Relaxed structures from a DFT study of interstitial O near the interface of amorphous HfO2 on amorphous InGaZn4O7

They can include metastable forms and reference structures, such as a clean host or a free molecule. Learned potentials proposed many of the starting structures, and made any amorphous part.

A periodic cell (Ga11Hf40In11O158Zn44), relaxed in r2SCAN:
264
Lattice="11 0 0 0 11 0 0 0 26.5684" pbc="T T T"
O 4.428 8.674 0.131
O 2.998 6.533 0.607
O 10.948 7.162 0.596
O 6.906 9.098 0.672
In 1.552 2.579 0.784
Zn 7.777 6.407 1.007
O 9.753 9.574 0.966
Zn 0.22 10.827 1.08
Zn 5.965 1.746 1.267
O 6.2 5.343 1.34
O 1.412 4.531 1.435
Zn 2.884 8.392 1.407
O 5.282 10.868 1.502
O 1.894 9.987 1.552
In 8.055 10.628 1.572
Zn 4.496 6.05 1.888
O 10.951 1.627 2.017
Zn 3.412 0.068 2.104
Zn 10.183 7.992 2.228
O 7.886 1.464 2.424
O 2.705 1.868 2.403
Zn 5.581 9.122 2.543
O 5.517 3.005 2.631
O 8.961 4.126 2.672
O 8.5 7.112 2.659
Ga 9.408 2.378 2.803
Zn 6.966 4.2 2.757
O 4.296 7.786 2.836
Zn 1.555 5.18 3.194
O 7.108 9.918 3.517
O 3.555 5.399 3.565
Zn 1.094 1.834 3.678
In 3.811 3.201 3.7
O 0.193 6.481 3.679
O 10.305 9.153 3.953
O 4.082 10.567 3.966
In 9.09 5.718 4.116
Zn 5.865 0.292 4.323
O 1.797 3.522 4.414
O 10.062 1.875 4.539
O 7.148 4.843 4.642
Ga 3.694 7.023 4.57
O 2.269 8.345 4.561
Zn 8.269 8.836 4.635
Zn 10.248 10.945 4.729
Ga 0.486 7.931 4.771
O 1.359 0.3 5.071
O 5.048 2.056 5.067
Ga 2.827 10.027 5.133
Zn 6.402 3.339 5.504
O 8.316 7.211 5.651
O 5.115 7.381 5.681
Zn 1.094 4.693 5.878
O 10.087 4.964 5.861
Zn 9.617 3.071 6.112
Zn 6.571 6.128 6.086
O 8.937 10.358 6.074
O 2.438 6.087 6.236
O 6.083 10.832 6.327
Ga 1.237 1.367 6.617
O 0.148 7.921 6.573
O 7.829 2.406 6.732
Zn 5.412 8.981 6.726
Zn 4.725 1.256 6.776
Ga 7.744 0.494 6.929
O 0.53 3.017 6.911
O 5.389 4.504 6.885
O 3.369 9.514 6.864
In 9.504 6.575 7.319
O 2.892 1.135 7.402
Zn 10.293 9.56 7.378
Zn 3.739 5.287 7.472
Zn 2.033 7.653 7.539
O 0.097 0.347 7.661
O 7.662 5.532 7.959
O 6.381 8.347 8.336
In 6.615 3.652 8.422
Ga 2.706 10.466 8.449
O 5.274 2.004 8.499
O 7.738 0.262 8.739
Zn 0.684 3.893 8.708
O 10.717 5.568 8.725
O 9.443 8.396 8.735
O 3.514 6.909 8.831
O 1.459 9.123 8.776
O 2.647 4.152 8.877
Zn 3.35 2.358 9.196
Ga 0.258 0.936 9.416
Zn 4.668 8.361 9.443
Zn 5.771 0.546 9.644
In 6.765 6.463 9.595
O 4.22 10.252 9.589
O 2.059 0.775 9.816
O 10.705 2.61 9.799
In 7.747 9.344 9.789
O 5.375 4.897 10.021
In 10.99 8.957 10.314
Zn 8.299 1.35 10.423
O 7.392 3.116 10.4
In 3.314 5.517 10.443
O 10.129 10.891 10.373
Ga 10.311 5.919 10.459
O 6.079 7.998 10.848
O 8.458 6.127 10.865
O 4.095 2.094 11.029
O 0.583 7.111 11.038
O 6.936 10.979 11.095
Zn 5.591 3.356 11.36
O 8.974 8.868 11.49
In 3.332 10.982 11.522
Zn 8.434 4.275 11.628
O 10.434 4.554 11.716
Zn 10.78 2.626 11.762
O 1.589 9.783 11.899
O 2.3 4.59 12.061
O 3.728 6.897 12.076
Zn 2.079 7.947 12.175
O 9.094 1.598 12.292
Zn 9.434 10.627 12.251
Zn 2.747 2.66 12.385
Zn 8.314 7.394 12.539
Ga 5.182 7.952 12.569
O 4.726 9.742 12.569
Zn 6.392 10.777 12.948
O 1.02 1.807 12.957
Zn 0.567 5.439 13.077
O 5.139 4.01 13.155
O 3.706 0.931 13.448
O 6.564 7.032 13.407
O 8.17 4.099 13.541
Zn 3.478 5.104 13.612
Zn 1.044 10.858 13.692
O 6.536 1.614 13.778
O 1.389 7.109 13.766
Ga 8.269 2.267 13.863
O 9.552 6.656 13.867
O 10.209 9.961 13.889
Zn 6.473 5.093 13.955
Zn 10.745 8.11 14.347
O 7.17 9.59 14.295
O 2.938 3.195 14.381
O 10.918 4.251 14.622
Zn 4.076 10.256 14.594
Hf 4.796 2.23 14.676
O 4.525 8.207 14.708
O 2.178 9.71 14.862
Hf 1.124 2.676 14.982
O 9.309 1.514 15.182
Hf 9.258 5.245 15.319
O 3.093 5.747 15.423
Hf 2.581 7.708 15.413
Hf 8.752 10.302 15.403
Hf 6.505 7.844 15.542
O 0.983 0.839 15.603
O 7.238 5.886 15.597
O 4.758 0.678 16.012
O 5.07 3.76 16.026
O 8.464 8.331 16.13
O 8.164 3.743 16.199
O 0.648 7.906 16.159
O 7.539 0.435 16.575
O 10.268 9.964 16.652
O 1.812 3.294 16.803
Hf 1.317 10.256 16.876
O 5.353 6.566 17.01
O 5.868 9.09 17.039
Hf 3.348 4.634 17.118
O 9.778 6.003 17.091
Hf 8.717 2.071 17.213
O 2.909 8.773 17.165
Hf 6.569 4.7 17.355
Hf 10.12 7.99 17.501
Hf 5.821 0.058 17.68
O 1.909 0.68 18.112
O 10.218 3.494 18.05
Hf 4.449 7.913 18.203
O 10.111 1.002 18.303
O 7.212 2.836 18.31
O 2.941 6.229 18.32
Hf 0.864 2.291 18.527
O 4.846 4.262 18.481
O 7.648 5.793 18.708
O 0.405 9.313 18.665
O 8.758 8.666 18.939
O 4.665 9.888 18.978
O 7.428 0.247 19.052
O 5.065 1.49 19.219
O 2.254 3.807 19.207
Hf 9.532 5.112 19.166
O 0.185 6.727 19.234
Hf 9.304 10.613 19.596
O 5.584 7.396 19.852
Hf 4.134 3.238 20.076
Hf 1.774 5.672 20.082
Hf 7.156 1.982 20.311
Hf 7.617 7.689 20.296
O 8.605 3.633 20.371
Hf 1.05 8.824 20.449
O 0.533 2.005 20.522
O 2.679 7.552 20.628
Hf 4.325 10.99 20.578
O 2.358 10.328 20.682
O 10.87 4.666 20.79
O 8.933 1.135 20.855
O 8.963 6.419 20.863
O 3.269 1.697 21.145
O 5.864 3.449 21.061
O 10.799 10.352 21.077
O 3.474 4.941 21.22
O 8.288 9.499 21.332
O 6.123 0.529 21.468
Hf 9.93 2.77 21.607
Hf 4.637 7.365 21.711
O 4.734 9.43 21.846
Hf 1.511 0.79 21.875
O 10.874 7.944 22.077
O 6.685 7.885 22.181
O 1.351 5.915 22.335
Hf 10.122 5.899 22.456
O 7.815 2.531 22.646
Hf 6.601 9.974 22.684
O 5.508 5.882 22.81
O 1.56 3.122 22.881
Hf 6.484 4.097 22.918
Hf 9.903 9.845 22.935
O 10.755 1.128 23.032
Hf 2.811 4.558 23.14
O 1.341 9.725 23.052
O 8.079 5.51 23.167
O 10.171 3.987 23.29
O 3.497 7.532 23.367
O 4.518 3.429 23.539
Hf 1.458 7.675 23.509
O 8.254 10.858 23.62
O 2.473 0.861 23.712
O 8.764 8.215 23.882
O 5.682 0.608 24.247
Hf 7.087 7.014 24.179
Hf 0.382 2.538 24.537
O 10.939 6.721 24.531
O 5.947 8.88 24.46
Hf 7.722 1.571 24.591
Hf 4.015 1.873 24.787
O 2.469 5.747 24.789
O 7.019 3.572 24.881
O 10.676 9.631 24.886
Hf 1.767 10.441 25.005
Zn 9.065 4.351 25.087
O 9.427 2.245 25.221
O 2.099 8.453 25.327
O 2.337 2.947 25.425
O 5.596 6.158 25.39
Hf 3.939 7.266 25.409
O 8.519 6.148 25.711
O 3.592 0.06 25.827
O 0.04 4.144 25.809
Hf 9.722 8.067 25.753
O 0.782 0.932 26.029
Hf 5.503 10.271 25.969
Zn 5.793 4.353 26.228
O 7.181 0.603 26.375
O 4.93 2.617 26.399
Hf 1.119 5.732 26.381
O 7.65 8.098 26.494

A periodic cell (Ga11Hf40In11O158Zn44, charge +2), relaxed in HSE06:
264
Lattice="11 0 0 0 11 0 0 0 26.5684" pbc="T T T"
O 4.527 8.698 0.248
O 6.76 8.812 0.537
O 0.025 7.178 0.584
O 2.977 6.515 0.652
In 1.45 2.418 0.886
O 9.529 9.485 0.9
Zn 0.055 10.726 1.042
Zn 7.556 6.704 1.052
O 5.579 8.296 1.107
Zn 5.445 1.859 1.302
O 6.151 5.41 1.331
O 1.298 4.411 1.437
O 5.308 10.987 1.383
O 1.845 9.928 1.458
Zn 2.632 8.24 1.591
In 7.688 10.463 1.645
Zn 4.412 5.92 2.022
O 10.821 1.481 2.08
Zn 3.435 10.907 2.094
Zn 10.116 7.946 2.198
O 2.686 1.734 2.449
O 5.364 3.155 2.616
Zn 6.923 4.215 2.711
O 8.482 7.043 2.674
O 7.763 1.144 2.842
O 8.875 3.936 2.751
Ga 9.27 2.182 2.947
O 3.943 7.626 2.944
Zn 1.448 5.061 3.196
O 3.443 5.258 3.644
Zn 5.314 8.74 3.6
O 6.976 9.656 3.574
Zn 1.022 1.731 3.697
O 0.152 6.425 3.702
In 3.712 3.122 3.784
O 10.26 9.103 3.946
O 4.143 10.426 3.977
In 9.044 5.626 4.115
Zn 6.024 0.393 4.208
O 1.698 3.426 4.424
O 10.069 1.799 4.631
O 7.069 4.857 4.593
Ga 3.449 6.863 4.717
O 2.161 8.338 4.701
Zn 8.299 8.802 4.716
Ga 0.393 7.882 4.802
Zn 10.251 10.875 4.786
O 5.047 2.054 5.041
O 1.379 0.262 5.099
Ga 2.821 10.001 5.172
O 5.1 7.521 5.419
Zn 6.384 3.36 5.526
O 8.277 7.139 5.671
Zn 1.043 4.635 5.88
O 10.047 4.921 5.862
Zn 6.5 6.169 5.996
O 8.924 10.299 6.103
Zn 9.615 3.027 6.169
O 2.443 6.035 6.229
O 6.112 10.84 6.24
Ga 1.232 1.359 6.628
O 0.085 7.847 6.605
Zn 4.732 1.201 6.743
O 7.806 2.392 6.725
Zn 5.401 9.006 6.744
Ga 7.736 0.478 6.92
O 5.404 4.601 6.875
O 3.429 9.56 6.882
O 0.533 3.006 6.953
In 9.459 6.521 7.339
O 2.894 1.136 7.386
Zn 10.289 9.532 7.432
O 0.069 0.351 7.648
Zn 3.725 5.249 7.554
Zn 1.913 7.585 7.634
O 7.701 5.474 8.041
O 6.338 8.299 8.306
In 6.606 3.662 8.423
O 5.278 2.019 8.452
Ga 2.704 10.463 8.454
O 7.703 0.235 8.721
Zn 0.677 3.897 8.746
O 10.761 5.604 8.725
O 1.405 9.152 8.749
O 3.45 6.902 8.821
O 9.402 8.374 8.759
O 2.648 4.152 8.909
Zn 3.353 2.344 9.176
Ga 0.257 0.935 9.402
Zn 4.649 8.338 9.446
Zn 5.758 0.555 9.62
In 6.784 6.454 9.609
O 4.211 10.242 9.594
O 2.057 0.775 9.791
O 10.706 2.6 9.804
In 7.724 9.341 9.79
O 5.366 4.916 10.005
In 10.953 8.973 10.321
O 10.12 10.898 10.35
Zn 8.287 1.36 10.41
O 7.383 3.127 10.396
In 3.327 5.525 10.465
Ga 10.314 5.947 10.453
O 6.116 8.019 10.816
O 8.47 6.134 10.877
O 4.1 2.089 11.006
O 0.563 7.153 11.039
O 6.936 10.996 11.073
Zn 5.589 3.358 11.352
O 8.964 8.889 11.482
In 3.343 10.995 11.515
Zn 8.464 4.277 11.614
O 10.466 4.575 11.695
Zn 10.793 2.639 11.759
O 1.596 9.834 11.898
O 3.735 7.005 11.953
O 2.348 4.623 12.092
Zn 2.075 7.989 12.153
Zn 9.427 10.649 12.225
O 9.103 1.623 12.276
Zn 2.781 2.679 12.39
Zn 8.33 7.405 12.537
Ga 5.196 7.983 12.527
O 4.734 9.764 12.564
Zn 6.388 10.812 12.923
O 1.048 1.855 12.963
Zn 0.57 5.473 13.074
O 5.163 4.026 13.152
O 3.749 0.966 13.426
O 6.554 7.054 13.388
O 8.204 4.126 13.541
Zn 3.498 5.075 13.659
Zn 1.051 10.89 13.681
O 6.563 1.636 13.767
Ga 8.287 2.298 13.839
O 1.413 7.148 13.756
Zn 6.512 5.111 13.941
O 9.576 6.683 13.871
O 10.213 10.001 13.862
Zn 10.763 8.152 14.315
O 7.173 9.612 14.268
O 2.973 3.202 14.412
O 10.943 4.292 14.633
Zn 4.084 10.278 14.584
Hf 4.83 2.243 14.666
O 4.52 8.222 14.704
O 2.192 9.751 14.873
Hf 1.141 2.708 14.971
O 9.313 1.557 15.168
Hf 9.293 5.287 15.337
O 3.107 5.778 15.431
Hf 2.585 7.738 15.401
Hf 8.748 10.352 15.354
Hf 6.512 7.871 15.496
O 0.98 0.88 15.592
O 7.275 5.923 15.586
O 4.779 0.702 16
O 5.119 3.792 16.021
O 0.651 7.974 16.143
O 8.479 8.372 16.089
O 8.201 3.799 16.225
O 7.544 0.485 16.533
O 10.251 10.028 16.605
O 1.83 3.326 16.801
Hf 1.312 10.296 16.849
O 5.393 6.584 16.997
O 5.879 9.116 16.991
Hf 3.391 4.632 17.094
O 9.822 6.054 17.132
Hf 8.74 2.093 17.192
O 2.904 8.787 17.175
Hf 6.59 4.738 17.339
Hf 10.091 8.072 17.433
Hf 5.855 0.076 17.643
O 10.256 3.526 18.034
O 1.94 0.711 18.076
Hf 4.477 7.946 18.158
O 10.146 1.057 18.289
O 7.245 2.874 18.301
O 2.974 6.231 18.282
Hf 0.911 2.318 18.497
O 4.886 4.269 18.477
O 0.31 9.426 18.636
O 7.677 5.852 18.744
O 8.744 8.68 18.897
O 7.489 0.284 18.994
O 4.744 9.888 18.957
O 5.091 1.499 19.204
O 2.326 3.803 19.202
Hf 9.555 5.095 19.156
O 0.338 6.907 19.351
Hf 9.365 10.619 19.543
O 5.614 7.402 19.81
Hf 1.881 5.711 20.02
Hf 4.182 3.234 20.062
Hf 7.656 7.626 20.201
Hf 7.197 1.988 20.262
O 8.641 3.64 20.349
Hf 1.057 8.769 20.348
O 0.622 2.013 20.513
Hf 4.354 10.975 20.543
O 2.771 7.595 20.587
O 2.399 10.307 20.567
O 10.952 4.688 20.698
O 8.965 1.126 20.826
O 9.017 6.405 20.876
O 10.876 10.353 21.042
O 5.9 3.42 21.084
O 3.591 5.04 21.142
O 3.327 1.67 21.179
O 8.378 9.515 21.289
O 6.166 0.519 21.41
Hf 9.989 2.735 21.545
Hf 4.69 7.399 21.639
Hf 1.565 0.717 21.804
O 4.745 9.433 21.866
O 6.746 7.94 22.088
O 10.927 8.016 22.089
O 1.394 6.006 22.299
Hf 10.258 5.888 22.38
Hf 6.697 9.99 22.578
O 7.886 2.562 22.661
O 5.717 5.916 22.703
O 10.832 1.172 22.942
Hf 6.553 4.097 22.912
Hf 9.915 9.894 22.852
O 1.791 3.345 23.032
O 1.589 9.767 23.006
Hf 2.989 4.799 23.089
O 10.309 3.958 23.16
O 3.523 7.204 23.336
O 8.274 5.532 23.357
Hf 1.505 7.767 23.474
O 8.282 10.911 23.538
O 4.62 3.568 23.593
O 2.323 1.026 23.766
O 8.797 8.342 23.857
Hf 7.12 7.1 24.062
O 5.707 0.789 24.261
O 6.046 8.991 24.405
Hf 0.507 2.544 24.474
O 0.015 6.777 24.525
Hf 7.793 1.571 24.585
Hf 3.948 2.007 24.747
O 10.84 9.62 24.764
O 7.157 3.626 24.92
Zn 9.106 4.249 24.859
O 2.5 5.659 24.914
Hf 1.831 10.491 25
O 9.539 2.172 25.105
O 5.631 6.251 25.309
O 2.355 8.517 25.25
Hf 3.868 7.12 25.445
O 2.289 2.906 25.625
O 3.664 0.11 25.738
O 10.919 4.199 25.694
Hf 9.843 8.099 25.674
Hf 5.599 10.427 25.838
O 8.281 6.816 25.855
O 0.763 0.862 26.079
Zn 5.89 4.446 26.19
O 7.332 0.425 26.296
O 4.933 2.765 26.3
Hf 1.073 5.623 26.409

A periodic cell (Ga11Hf40In11O158Zn44, charge +2), relaxed in HSE06:
264
Lattice="11 0 0 0 11 0 0 0 26.5684" pbc="T T T"
O 4.627 8.648 0.148
O 6.049 8.483 0.194
O 2.953 6.545 0.648
O 10.977 7.159 0.582
In 1.5 2.423 0.886
O 9.543 9.481 0.931
Zn 0.069 10.735 1.032
Zn 7.572 6.681 1.184
O 6.15 5.381 1.327
O 5.367 10.951 1.313
Zn 5.846 1.823 1.372
O 1.307 4.415 1.432
O 1.891 9.933 1.395
O 6.567 8.492 1.485
Zn 2.679 8.26 1.64
In 7.683 10.416 1.622
O 10.883 1.501 2.048
Zn 4.423 5.934 1.978
Zn 3.498 10.954 2.004
Zn 10.139 7.948 2.222
O 7.794 1.349 2.304
O 2.704 1.723 2.451
O 5.441 3.096 2.691
O 8.909 4.011 2.73
Ga 9.301 2.244 2.792
Zn 6.941 4.237 2.751
O 8.525 7.07 2.783
O 4.062 7.646 2.894
Zn 1.47 5.071 3.19
Zn 5.439 8.775 3.481
O 3.466 5.271 3.594
Zn 1.024 1.733 3.693
In 3.731 3.119 3.748
O 0.177 6.419 3.716
O 7.025 9.868 3.708
O 4.111 10.402 3.944
O 10.28 9.112 3.969
In 9.078 5.626 4.16
Zn 5.823 0.32 4.415
O 1.716 3.426 4.402
O 9.98 1.797 4.531
O 7.101 4.853 4.633
O 2.183 8.325 4.59
Ga 3.506 6.871 4.677
Ga 0.42 7.879 4.808
Zn 8.312 8.817 4.755
Zn 10.226 10.894 4.772
O 1.363 0.263 5.091
O 5.007 2.044 5.098
Ga 2.797 9.98 5.146
O 5.13 7.52 5.421
Zn 6.372 3.353 5.53
O 8.294 7.158 5.71
Zn 1.061 4.635 5.862
O 10.062 4.912 5.889
Zn 6.52 6.167 6.037
Zn 9.599 3.006 6.116
O 8.919 10.324 6.122
O 2.461 6.036 6.162
O 6.036 10.817 6.385
Ga 1.239 1.339 6.634
O 0.128 7.873 6.614
O 7.791 2.376 6.718
Zn 4.723 1.26 6.834
Zn 5.318 8.941 6.828
Ga 7.71 0.471 6.946
O 0.527 2.985 6.916
O 5.391 4.577 6.882
O 3.325 9.486 6.877
O 2.888 1.103 7.405
In 9.47 6.534 7.358
Zn 10.284 9.539 7.429
Zn 3.711 5.269 7.519
Zn 1.979 7.666 7.596
O 0.074 0.345 7.658
O 7.673 5.503 8.033
In 6.594 3.694 8.446
O 6.264 8.29 8.391
O 5.263 2.053 8.528
Ga 2.695 10.463 8.484
O 7.694 0.242 8.747
Zn 0.652 3.891 8.711
O 10.739 5.592 8.732
O 3.454 6.896 8.747
O 9.385 8.386 8.755
O 1.402 9.165 8.803
O 2.622 4.162 8.904
Zn 3.328 2.369 9.218
Ga 0.255 0.942 9.408
Zn 5.762 0.541 9.631
In 6.774 6.492 9.619
O 4.201 10.25 9.623
Zn 4.583 8.307 9.664
O 2.053 0.807 9.808
O 10.687 2.607 9.794
In 7.714 9.355 9.823
O 5.359 4.954 10.035
In 10.915 8.978 10.313
Zn 8.288 1.381 10.417
O 7.377 3.149 10.412
In 3.305 5.567 10.425
O 10.107 10.92 10.354
Ga 10.318 5.951 10.459
O 8.477 6.132 10.874
O 6.251 8.064 10.906
O 4.069 2.141 11.046
O 0.557 7.166 11.035
O 6.945 0.028 11.097
Zn 5.577 3.39 11.361
In 3.336 0.04 11.537
O 8.998 8.902 11.496
Zn 8.476 4.287 11.619
O 3.765 7.34 11.557
O 10.495 4.583 11.701
Zn 10.783 2.645 11.75
O 1.579 9.909 11.934
O 2.435 4.739 12.146
Zn 2.057 8.05 12.106
Zn 9.446 10.668 12.235
O 9.105 1.638 12.29
Zn 2.765 2.736 12.409
Zn 8.303 7.414 12.516
Ga 5.195 8.037 12.564
O 4.751 9.83 12.594
Zn 6.416 10.837 12.942
O 1.045 1.902 12.968
Zn 0.6 5.493 13.067
O 5.167 4.021 13.188
O 6.536 7.036 13.392
O 3.733 0.998 13.451
O 8.219 4.133 13.545
O 1.454 7.175 13.711
Zn 1.056 10.905 13.691
O 6.574 1.645 13.804
Zn 3.516 5.01 13.788
Ga 8.298 2.307 13.858
Zn 6.527 5.109 13.941
O 9.568 6.692 13.861
O 10.214 10.011 13.875
Zn 10.763 8.153 14.283
O 7.178 9.597 14.266
O 2.953 3.197 14.442
O 10.956 4.318 14.631
O 4.506 8.169 14.615
Zn 4.08 10.294 14.573
Hf 4.828 2.239 14.683
O 2.207 9.761 14.888
Hf 1.113 2.707 14.986
O 9.332 1.567 15.182
Hf 9.293 5.29 15.325
Hf 2.577 7.741 15.384
Hf 8.75 10.338 15.362
O 3.071 5.777 15.493
Hf 6.52 7.858 15.487
O 0.971 0.87 15.59
O 7.277 5.916 15.591
O 4.774 0.696 16.005
O 5.092 3.793 16.045
O 0.639 7.958 16.107
O 8.474 8.36 16.091
O 8.2 3.794 16.223
O 7.545 0.481 16.529
O 10.249 10.013 16.616
O 1.81 3.313 16.815
Hf 1.311 10.289 16.847
O 5.394 6.584 16.987
O 5.849 9.116 16.952
O 9.82 6.037 17.127
Hf 8.739 2.09 17.197
Hf 3.369 4.619 17.151
O 2.896 8.764 17.165
Hf 6.586 4.728 17.337
Hf 10.101 8.048 17.431
Hf 5.851 0.07 17.639
O 10.249 3.513 18.044
O 1.94 0.696 18.078
Hf 4.474 7.937 18.145
O 10.146 1.042 18.287
O 7.236 2.868 18.301
O 2.977 6.231 18.327
Hf 0.903 2.299 18.503
O 4.891 4.272 18.502
O 0.329 9.393 18.625
O 7.679 5.847 18.745
O 8.745 8.657 18.884
O 4.74 9.878 18.945
O 7.483 0.276 18.988
O 5.082 1.492 19.198
O 2.327 3.801 19.195
Hf 9.563 5.09 19.162
O 0.304 6.869 19.334
Hf 9.351 10.602 19.538
O 5.599 7.383 19.795
Hf 1.854 5.696 20.044
Hf 4.18 3.223 20.076
Hf 7.651 7.591 20.181
Hf 7.191 1.983 20.264
O 8.632 3.63 20.351
Hf 1.048 8.767 20.353
O 0.619 2.004 20.515
Hf 4.345 10.963 20.534
O 2.73 7.574 20.631
O 2.391 10.297 20.588
O 10.942 4.669 20.71
O 8.958 1.117 20.818
O 8.996 6.375 20.902
O 10.864 10.345 21.032
O 5.886 3.393 21.113
O 3.322 1.661 21.174
O 3.57 5.018 21.162
O 8.376 9.486 21.256
O 6.157 0.503 21.396
Hf 9.982 2.726 21.544
Hf 4.687 7.363 21.628
Hf 1.564 0.722 21.819
O 4.746 9.402 21.828
O 6.748 7.905 22.066
O 10.923 7.995 22.075
O 1.365 5.972 22.314
Hf 10.228 5.88 22.414
Hf 6.709 9.949 22.521
O 7.878 2.546 22.667
O 5.731 5.89 22.671
Hf 9.929 9.868 22.849
O 10.828 1.165 22.946
Hf 6.53 4.074 22.948
O 1.756 3.305 23.012
O 1.519 9.76 23.013
Hf 2.949 4.762 23.098
O 10.287 3.943 23.167
O 3.517 7.171 23.324
O 8.264 5.517 23.436
Hf 1.503 7.742 23.46
O 8.278 10.888 23.479
O 4.595 3.576 23.639
O 2.34 1.011 23.774
O 8.806 8.308 23.828
Hf 7.1 7.101 24.068
O 5.674 0.829 24.256
O 6.025 8.994 24.331
Hf 0.489 2.526 24.484
O 10.991 6.785 24.52
Hf 7.786 1.508 24.566
Hf 3.949 2.025 24.821
O 10.792 9.66 24.797
O 7.144 3.566 24.939
Zn 9.084 4.179 24.862
O 2.45 5.656 24.906
Hf 1.804 10.485 25.001
O 9.522 2.134 25.11
O 2.347 8.51 25.222
O 5.585 6.166 25.259
Hf 3.847 7.086 25.424
O 2.289 2.951 25.621
O 10.89 4.189 25.7
Hf 9.821 8.115 25.681
O 3.609 0.137 25.775
Hf 5.526 10.438 25.767
O 8.161 7.002 25.939
O 0.766 0.888 26.068
O 7.359 0.204 26.187
Zn 5.878 4.392 26.207
O 4.988 2.667 26.397
Hf 1.042 5.618 26.413
